## Ti13W2O32 (titanium tungsten oxide) (space group C2)
r2SCAN+rVV10 results
modulus of elasticity in shear: 65 GPa
elastic modulus (E): 172 GPa